Calculated properties

| formula | system | functional | remark | result |
|---|---|---|---|---|
| amorphous oxide with a metal composition of In:Ga:Zn = 1:4:1 | O atom (bonded to 3 Ga; to 3 Ga and 1 Zn without the defect; 2.56 Å from the defect) at an O vacancy holding one H (charge -1; as H on metal; the missing O was bonded to 1 In, 1 Ga and 1 Zn; nearest metals Ga at 1.7 Å, In at 2.0 Å, Zn at 2.2 Å, Ga at 3.2 Å and Ga at 3.7 Å) | DFT (r2SCAN) | such values missed their lab check; a learned potential made the glass; metals trap two of the electrons, and in HSE06 such forms are almost never as stable as charge +1 | nuclear quadrupole coupling constant C_Q of ¹⁷O 4.22 MHz; EFG asymmetry parameter η 0.72 |
| amorphous Ga2O3 | O atom (bonded to 3 Ga; 3.33 Å from the defect) at an O vacancy (charge +2; the missing O was bonded to 3 Ga; nearest metals Ga at 1.6 Å, Ga at 2.5 Å, Ga at 2.7 Å, Ga at 3.2 Å and Ga at 3.3 Å) | DFT (r2SCAN) | such values missed their lab check; a learned potential made the glass | nuclear quadrupole coupling constant C_Q of ¹⁷O 5.75 MHz; EFG asymmetry parameter η 0.59 |
| non-crystalline In-Zn oxide of metal composition In:Zn = 1:1 | O atom (bonded to 1 In and 3 Zn; 3.88 Å from the defect) at interstitial H (charge -1; as a hydroxyl; nearest metals Zn at 2.6 Å, Zn at 2.6 Å, In at 2.7 Å, In at 2.7 Å and Zn at 3.0 Å) | DFT (r2SCAN) | such values missed their lab check; a learned potential made the glass; it may ionize in a larger cell; metals trap two of the electrons, and in HSE06 such forms are almost never as stable as charge +1; includes a lasting rearrangement of the glass | nuclear quadrupole coupling constant C_Q of ¹⁷O -1.75 MHz; EFG asymmetry parameter η 0.12 |
| non-crystalline Ga-Zn oxide of metal composition Ga:Zn = 1:2 | O atom (bonded to 4 Zn; 3.19 Å from the defect) at interstitial H (charge -1; as a hydroxyl; nearest metals Ga at 2.4 Å, Zn at 2.5 Å, Zn at 2.5 Å, Zn at 2.7 Å and Zn at 2.7 Å) | LAK on r²SCAN geometries | such values missed their lab check; a learned potential made the glass; metals trap two of the electrons, and in HSE06 such forms are almost never as stable as charge +1; includes a lasting rearrangement of the glass | nuclear quadrupole coupling constant C_Q of ¹⁷O 2.98 MHz |
| amorphous In-Ga oxide (In:Ga = 2:1) | O atom (bonded to 2 In and 1 Ga at 1.85 to 2.32 Å), defect-free, quenched sample 4 | LAK on r²SCAN geometries | such values missed their lab check; a learned potential made the glass | nuclear quadrupole coupling constant C_Q of ¹⁷O 4.25 MHz |
| amorphous In-Ga-Zn oxide (In:Ga:Zn = 1:3:2) | O atom (bonded to 1 In and 2 Ga; 3.55 Å from the defect) at interstitial H (charge +1; as a hydroxyl; nearest metals Zn at 2.2 Å, Zn at 2.4 Å, In at 2.6 Å, Zn at 2.6 Å and Ga at 2.9 Å) | HSE06 on r²SCAN geometries | such values missed their lab check; a learned potential made the glass | nuclear quadrupole coupling constant C_Q of ¹⁷O 5.02 MHz |
| non-crystalline In-Zn oxide of metal composition In:Zn = 2:1 | O atom (bonded to 2 In and 2 Zn; 2.40 Å from the defect) at interstitial H (charge -1; as a hydroxyl; nearest metals Zn at 2.5 Å, Zn at 2.7 Å, In at 2.7 Å, In at 3.0 Å and In at 3.0 Å) | DFT (r2SCAN) | such values missed their lab check; a learned potential made the glass; the structure isn't a minimum in HSE06; it may ionize in a larger cell; metals trap two of the electrons, and in HSE06 such forms are almost never as stable as charge +1; includes a lasting rearrangement of the glass | nuclear quadrupole coupling constant C_Q of ¹⁷O 2.83 MHz; EFG asymmetry parameter η 0.17 |
| non-crystalline Ga-Zn oxide of metal composition Ga:Zn = 2:1 | O atom (bonded to 2 Ga and 1 Zn; 3.12 Å from the defect) at interstitial H (charge +1; as a hydroxyl; nearest metals Ga at 2.5 Å, Zn at 2.6 Å, Ga at 3.2 Å, Zn at 3.3 Å and Ga at 3.3 Å) | DFT (r2SCAN) | such values missed their lab check; a learned potential made the glass; includes a lasting rearrangement of the glass | nuclear quadrupole coupling constant C_Q of ¹⁷O 5.67 MHz; EFG asymmetry parameter η 0.40 |
| amorphous In-Ga-Zn oxide (In:Ga:Zn = 2:1:3) | O atom (bonded to 1 In, 1 Ga and 1 Zn at 1.93 to 2.13 Å), defect-free, quenched sample 3 | r²SCAN with semicore states | such values missed their lab check; a learned potential made the glass | nuclear quadrupole coupling constant C_Q of ¹⁷O -2.89 MHz |
| amorphous In-Ga-Zn oxide (In:Ga:Zn = 2:3:1) | O atom (bonded to 3 In; 3.62 Å from the defect) at interstitial H (charge -1; as a hydroxyl; nearest metals In at 2.6 Å, Ga at 2.8 Å, In at 2.9 Å, Ga at 3.0 Å and In at 3.1 Å) | LAK on r²SCAN geometries | such values missed their lab check; a learned potential made the glass; metals trap two of the electrons, and in HSE06 such forms are almost never as stable as charge +1; includes a lasting rearrangement of the glass | nuclear quadrupole coupling constant C_Q of ¹⁷O 4.91 MHz |
| InGaZnO4 (amorphous, quench rate = 3 K/ps) | O atom (bonded to 3 In and 1 Zn at 2.06 to 2.55 Å), quenched, defect-free, sample ID 6 | r²SCAN with semicore states | such values missed their lab check; a learned potential made the glass | nuclear quadrupole coupling constant C_Q of ¹⁷O 1.75 MHz |
| amorphous oxide with a metal composition of In:Ga:Zn = 1:2:1 | O atom (bonded to 1 In and 2 Ga at 1.85 to 2.20 Å), quenched, defect-free, sample ID 8 | LAK on r²SCAN geometries | such values missed their lab check; a learned potential made the glass | nuclear quadrupole coupling constant C_Q of ¹⁷O 5.68 MHz |
| amorphous oxide with a metal composition of In:Ga:Zn = 3:2:1 | O atom (bonded to 3 In and 1 Ga; 2.79 Å from the defect) at an O vacancy holding one H (charge +1; as H on metal; the missing O was bonded to 2 In and 1 Ga; nearest metals In at 1.9 Å, In at 2.1 Å, Ga at 2.7 Å, Ga at 3.1 Å and Ga at 3.4 Å) | DFT (r2SCAN) | such values missed their lab check; a learned potential made the glass | nuclear quadrupole coupling constant C_Q of ¹⁷O -1.51 MHz; EFG asymmetry parameter η 0.39 |
| non-crystalline Ga-Zn oxide of metal composition Ga:Zn = 5:1 | O atom (bonded to 3 Ga at 1.83 to 2.06 Å), quenched, defect-free, sample ID 7 | LAK on r²SCAN geometries | such values missed their lab check; a learned potential made the glass | nuclear quadrupole coupling constant C_Q of ¹⁷O 4.61 MHz |
| amorphous oxide with a metal composition of In:Ga:Zn = 2:1:2 | O atom (bonded to 1 In, 1 Ga and 2 Zn; 2.15 Å from the defect) at an O vacancy (charge +2; the missing O was bonded to 1 In, 1 Ga and 1 Zn; nearest metals Ga at 1.9 Å, Zn at 2.0 Å, In at 2.6 Å, Ga at 3.3 Å and Ga at 3.3 Å) | HSE06 on r²SCAN geometries | such values missed their lab check; a learned potential made the glass; includes a lasting rearrangement of the glass | nuclear quadrupole coupling constant C_Q of ¹⁷O 3.18 MHz |
| non-crystalline In-Ga oxide of metal composition In:Ga = 1:5 | O atom (bonded to 3 Ga at 1.88 to 1.96 Å), quenched, defect-free, sample ID 6 | LAK on r²SCAN geometries | such values missed their lab check; a learned potential made the glass | nuclear quadrupole coupling constant C_Q of ¹⁷O 5.28 MHz |
| non-crystalline In-Zn oxide of metal composition In:Zn = 1:3 | O atom (bonded to 4 Zn; 3.44 Å from the defect) at an O vacancy (charge +2; the missing O was bonded to 1 In and 3 Zn; nearest metals Zn at 2.1 Å, Zn at 2.1 Å, In at 2.5 Å, Zn at 2.8 Å and In at 3.3 Å) | HSE06 on r²SCAN geometries | such values missed their lab check; a learned potential made the glass | nuclear quadrupole coupling constant C_Q of ¹⁷O -1.75 MHz |
| amorphous oxide with a metal composition of In:Ga:Zn = 3:1:1 | O atom (bonded to 4 In; 2.97 Å from the defect) at interstitial H (charge -1; as a hydroxyl; nearest metals Zn at 2.5 Å, In at 2.6 Å, In at 2.6 Å, Ga at 2.6 Å and In at 2.9 Å) | DFT (r2SCAN) | such values missed their lab check; a learned potential made the glass; metals trap two of the electrons, and in HSE06 such forms are almost never as stable as charge +1; includes a lasting rearrangement of the glass | nuclear quadrupole coupling constant C_Q of ¹⁷O 2.36 MHz; EFG asymmetry parameter η 0.77 |
| non-crystalline In-Zn oxide of metal composition In:Zn = 1:2 | O atom (bonded to 1 In and 3 Zn; 3.22 Å from the defect) at interstitial H (charge -1; as H on metal; nearest metals Zn at 1.6 Å, Zn at 1.7 Å, In at 2.8 Å, Zn at 2.8 Å and Zn at 3.3 Å) | LAK on r²SCAN geometries | such values missed their lab check; a learned potential made the glass; usually not the lowest form at this charge | nuclear quadrupole coupling constant C_Q of ¹⁷O 2.66 MHz |
| amorphous In-Ga-Zn oxide (In:Ga:Zn = 2:1:1) | O atom (bonded to 2 In and 1 Ga; 3.41 Å from the defect) at an O vacancy with one H 2.3 Å away (charge -1; as H on metal; the missing O was bonded to 1 In and 2 Ga; the metals nearest to the vacant site are Ga at 1.7 Å, In at 1.7 Å, Ga at 2.2 Å, Zn at 3.2 Å and In at 3.2 Å) | LAK on r²SCAN geometries | such values missed their lab check; a learned potential made the glass; it may ionize in a larger cell; metals trap two of the electrons, and in HSE06 such forms are almost never as stable as charge +1; the sign means little, as η is near 1 | nuclear quadrupole coupling constant C_Q of ¹⁷O -4.31 MHz |
| amorphous oxide with a metal composition of In:Ga:Zn = 1:1:2 | O atom (bonded to 3 In and 1 Zn; 3.55 Å from the defect) at an O vacancy with one H 3.7 Å away (charge -1; as H on metal; the missing O was bonded to 2 Ga and 1 Zn; the metals nearest to the vacant site are Zn at 1.4 Å, In at 1.9 Å, Zn at 2.3 Å, Ga at 3.0 Å and Zn at 3.3 Å) | DFT (r2SCAN) | such values missed their lab check; a learned potential made the glass; metals trap two of the electrons, and in HSE06 such forms are almost never as stable as charge +1 | nuclear quadrupole coupling constant C_Q of ¹⁷O 1.56 MHz; EFG asymmetry parameter η 0.88 |
| amorphous In-Ga oxide (In:Ga = 1:2) | O atom (bonded to 2 In and 1 Ga; 3.24 Å from the defect) at an O vacancy (charge +2; the missing O was bonded to 1 In and 3 Ga; nearest metals Ga at 1.8 Å, Ga at 2.3 Å, In at 2.8 Å, Ga at 3.2 Å and Ga at 3.5 Å) | LAK on r²SCAN geometries | such values missed their lab check; a learned potential made the glass | nuclear quadrupole coupling constant C_Q of ¹⁷O 5.79 MHz |
| non-crystalline Ga-Zn oxide of metal composition Ga:Zn = 1:1 | O atom (neighbours Ga at 1.83 Å (which has 4 O), Ga at 1.93 Å (4 O), Ga at 1.97 Å (4 O); 2.11 Å from the defect) at an O vacancy (charge +2; the missing O was bonded to 2 Ga and 1 Zn; nearest metals Ga at 1.8 Å, Zn at 2.5 Å, Ga at 2.6 Å, Ga at 2.7 Å and Ga at 3.4 Å) | DFT (r2SCAN) | such values missed their lab check; a learned potential made the glass; includes a lasting rearrangement of the glass | nuclear quadrupole coupling constant C_Q of ¹⁷O 5.70 MHz; EFG asymmetry parameter η 0.20 |
| amorphous In-Ga oxide (In:Ga = 3:1) | O atom (bonded to 3 In and 1 Ga at 1.96 to 2.24 Å), defect-free, quenched sample 8 | r²SCAN with semicore states | such values missed their lab check; a learned potential made the glass | nuclear quadrupole coupling constant C_Q of ¹⁷O -3.09 MHz |
| amorphous oxide with a metal composition of In:Ga:Zn = 3:1:2 | O atom (bonded to 2 In and 1 Zn; 2.72 Å from the defect) at an O vacancy holding two H (charge 0; as two H on metals; the missing O was bonded to 2 In, 1 Ga and 1 Zn; nearest metals In at 2.0 Å, In at 2.2 Å, Ga at 2.3 Å, Zn at 2.8 Å and Ga at 3.3 Å) | DFT (r2SCAN) | such values missed their lab check; a learned potential made the glass; includes a lasting rearrangement of the glass | nuclear quadrupole coupling constant C_Q of ¹⁷O 4.74 MHz; EFG asymmetry parameter η 0.57 |
| non-crystalline In-Ga oxide of metal composition In:Ga = 1:1 | O atom (bonded to 1 In and 2 Ga; to 1 In and 3 Ga without the defect; 3.58 Å from the defect) at interstitial H (charge +1; as a hydroxyl; nearest metals Ga at 2.3 Å, Ga at 2.5 Å, In at 2.7 Å, In at 2.8 Å and Ga at 3.3 Å) | HSE06 on r²SCAN geometries | such values missed their lab check; a learned potential made the glass; includes a lasting rearrangement of the glass | nuclear quadrupole coupling constant C_Q of ¹⁷O 5.29 MHz |
| amorphous oxide with a metal composition of In:Ga:Zn = 5:1:3 | O atom (bonded to 4 In; 2.70 Å from the defect) (the higher in coupling of 2 such) at an O vacancy holding one H (charge -1; as H on metal; the missing O was bonded to 4 In; nearest metals In at 1.8 Å, In at 1.9 Å, In at 2.1 Å, In at 2.8 Å and Ga at 3.7 Å) | LAK on r²SCAN geometries | such values missed their lab check; a learned potential made the glass; it may ionize in a larger cell; metals trap two of the electrons, and in HSE06 such forms are almost never as stable as charge +1 | nuclear quadrupole coupling constant C_Q of ¹⁷O -2.26 MHz |
| amorphous oxide with a metal composition of In:Ga:Zn = 4:1:1 | O atom (bonded to 3 In and 1 Ga; 3.84 Å from the defect) at an O vacancy holding one H (charge -1; as H on metal; the missing O was bonded to 4 In; nearest metals In at 1.6 Å, In at 2.0 Å, In at 2.3 Å, In at 2.7 Å and In at 3.8 Å) | HSE06 on r²SCAN geometries | such values missed their lab check; a learned potential made the glass; it may ionize in a larger cell; metals trap two of the electrons, and in HSE06 such forms are almost never as stable as charge +1 | nuclear quadrupole coupling constant C_Q of ¹⁷O -2.38 MHz |